DFT results

| crystal | symmetry | system | functional | remark | result |
|---|---|---|---|---|---|
| Zn$_{4}$MgSr$_{5}$ | P4/mmm | - | r²SCAN | metallic, and in good metals electrons carry most of the heat | bulk over shear modulus 1.51; longitudinal sound speed 3.54 km/s; transverse sound speed 2.10 km/s; mean sound speed 2.32 km/s; Debye temperature 221 K; minimum lattice thermal conductivity 0.44 W/(m K) |
| SnLa$_{4}$GeTe$_{2}$ | P2/m | - | r²SCAN+rVV10 | - | states at the Fermi level 0.12 per eV per atom |
| Al$_{9}$Ag$_{2}$Sr$_{3}$ | Immm | - | r²SCAN | metallic, and in good metals electrons carry most of the heat | bulk over shear modulus 1.26; longitudinal sound speed 5.57 km/s; transverse sound speed 3.46 km/s; mean sound speed 3.81 km/s; Debye temperature 407 K; minimum lattice thermal conductivity 0.90 W/(m K) |
| NpCe$_{2}$N$_{2}$Se$_{2}$ | C2/m | - | r²SCAN | - | magnetisation 0.38 T; spin polarisation at Fermi level 100 % |
| WV$_{4}$Ta | F-43m | - | r²SCAN | - | permittivity at 633 nm (ε1) 11; permittivity at 633 nm (ε2) 42 |
| CdMgSe$_{2}$ | Cm | - | r²SCAN with spin–orbit coupling | - | valence split off energy 0.36 eV; valence spin splitting 0.00 meV; valence spin splitting coefficient α 0.15 eV Å; conduction spin splitting 0.00 meV |
| Ta4Rh5Ir4 | I4/m | - | r²SCAN | - | colour CIELAB (L*) 81; colour CIELAB (a*) 0.00; colour CIELAB (b*) -1; colour CIELAB (C*) 1 |
| Ti$_{8}$O$_{15}$ | P1 | - | r²SCAN+U | - | mean Bader basin volume (Ti) 7.2 Å³; mean Bader basin volume (O) 12.5 Å³ |
| Sb | Pmma | 121Sb Mössbauer spectrum | r²SCAN+rVV10 | - | mean isomer shift against InSb -2.59 mm/s |
| Zn$_{6}$Sr$_{2}$Ba | P6/mmm | - | r²SCAN | - | nearest neighbours (Zn–Zn) 2.55 Å; nearest neighbours (Sr–Zn) 3.41 Å; nearest neighbours (Ba–Zn) 3.45 Å |
| SrCr5S8 | Cm | - | r²SCAN | - | nearest neighbours (Cr–S) 2.35 Å; nearest neighbours (Sr–S) 3.06 Å |
| Ir$_{2}$Ni | Cm | - | r²SCAN | - | sizes of spin moments (with spin-orbit coupling, Ni) 0.85 μB; net spin moment (with spin-orbit coupling) 1.38 μB per formula unit |
| potassium orthonitrate (K$_{3}$NO$_{4}$) | Pnma | - | r²SCAN shifted to the HSE06 gap | - | onset of direct absorption at 1 per μm 6.37 eV; calculated onset above band gap 0.74 eV; onset of direct absorption at 10 per μm 6.98 eV; direct absorption at 589 nm 0.00 per μm; efficiency of an ideal solar cell 0.5 μm thick by direct absorption 0.0 % |
| InPdSrBa | R3m | - | r²SCAN+rVV10 | - | electrons per atom (filled shells, Ba 5p) 6.0; band centre from the Fermi level (filled shells, Ba 5p) -14.25 eV; electrons per atom (filled shells, Pd 4d) 9.5; band centre from the Fermi level (filled shells, Pd 4d) -2.81 eV; electrons per atom (filled shells, In 5s) 1.6; band centre from the Fermi level (filled shells, In 5s) -5.46 eV |
| NiBaF$_{5}$ | Immm | - | r²SCAN+U | - | electron mass (along b) 2.5 m_e |
| InRuCa$_{2}$N | P4/mmm | - | r²SCAN | - | unscreened plasma energy of free electrons 4.51 eV; least unscreened plasma energy over polarisations 3.99 eV; lowest plasmon 8.74 eV; plasmonic quality −ε1/ε2 at 633 nm 0.67; sunlight absorbed by an opaque piece 36 %; daylight through a 10 nm film 30 % |